DFT results

Compound	Symmetry	Theory	E<sub>form</sub> [eV per atom]
LiNiPO4	Pnma	rVV10	-1.99
9R-barium ruthenate	-	r²SCANh	-2.04
monoclinic Bi<sub>2</sub>Hg<sub>3</sub>S<sub>2</sub>Cl<sub>8</sub>	C2/m, No. 12	r2SCAN	-0.88
monoclinic tin niobate	C2/c, No. 15	r²SCAN0	-2.60